formula  symmetry  functional  remark  result
NaCoH4  Cmcm  DFT (r2SCAN)  -  net magnetization 0.00 μ_B/atom
Mn3N4Y2  P-1  DFT (r2SCAN)  -  net magnetization 0.00 μ_B/atom
Sm(OH)S·2H2O  Cm  vdW-DF-cx  4f moments left out  net magnetization 0.00 μ_B/atom
Ga2Mn  I4/mmm  DFT (r2SCAN)  -  mean atomic volume 15.1 Å³/atom